Simulation summary

Compound & Space group & Case & Method & Result \\
\hline
SnCa2Ge2(201) slab & P4/mbm & - & r2SCAN meta-GGA & vacuum work function 3.6 eV \\
PbVTiC & P-3m1 & - & DFT (PBEsol) & magnetic moment per atom 0.0 μ_B/atom \\
γ-Ni & - & - & G₀W₀@PBEsol & τe at 2 eV (G₀W₀, PBEsol starting point) 3.8 fs; inelastic mean free path λ for electrons at 2 eV from one-shot GW with a PBEsol starting point 4.5 nm; inelastic mean free path λ for electrons at 5 eV from one-shot GW with a PBEsol starting point 1.8 nm; G0W0/PBEsol hot-hole lifetime at 2 eV 1.5 fs; hole IMFP at 2 eV from PBEsol-based G0W0 0.4 nm; IMFP of majority-spin electrons relative to minority-spin electrons at 2 eV (single-shot GW, PBEsol orbitals) 4.3 \\
Zr2SnN & P63/mmc & (10-10) surface & r2SCAN meta-GGA & vacuum work function 3.4 eV \\